tetragonal Ba$_2$AgGa$_7$ (space group P-4m2, No. 115), (111) slab / r2SCAN meta-GGA / surface energy: 0.8 J/m²
monoclinic Y$_2$O$_3$ / r2SCAN meta-GGA / magnetic moment: 0.0 μ_B/atom
sphalerite-type CdSe, start: r²SCAN / G0W0 from r²SCAN / minimum direct G0W0 band gap (r2SCAN starting point): 1.74 eV / lowest direct bandgap relative to the fundamental bandgap (one-shot GW from r2SCAN): 0.00 eV [measured: band gap = 1.7 eV (zincblende, 300 K)]
GdCu4In (space group F-43m) / r2SCAN meta-GGA / shear modulus: 54 GPa / tensile modulus: 141 GPa
orthorhombic Fe$_5$Ir (space group Cmmm, No. 65), (111) slab / r2SCAN meta-GGA / work function Φ: 4.1 eV
orthorhombic Fe$_5$Zn$_3$ (space group Cmmm, No. 65), (221) slab / r2SCAN meta-GGA / work function Φ: 4.8 eV
HoPdIn (space group P-62m), (11-21) surface / r2SCAN meta-GGA / surface energy: 1.2 J/m²
tetragonal Hf$_3$SiO$_8$ (space group I-42m, No. 121) / HSE06 hybrid DFT / theoretical lowest direct bandgap: 6.57 eV